Computed values

At the r2SCAN+rVV10 level, the etch step (*Si)2(*SiCl)SiCl + HCl(g) → (*Si)(*SiCl)SiCl2 + *SiH (HCl breaking the Si-Si back bond; doped with As; As in place of a subsurface Si, two bonds from the site) on Si(100)(2×1) with two Cl atoms per dimer (one on each Si) (1.18 nm² cell) (remark: a state is metallic, and so sensitive to the k-mesh; for very heavy doping, and the dopant's effect is uncertain by about 0.1 eV; other bonds change too; the product probably lies well above its usual form) shows a zero-point term in the energy of reaction, referenced to the separated reactants of 0.07 eV.